Simulation summary

compound; symmetry; functional; result
Al3Fe2Ca; Cmcm; WC; "density of states within about 0.4 eV of the Fermi level 0.643 states/eV per atom; spin polarisation near the Fermi level -20.67 %; largest spin moment on one atom 1.368 μB"
Ga3In; I4/mmm; r²SCAN; formation energy 0.14 eV/atom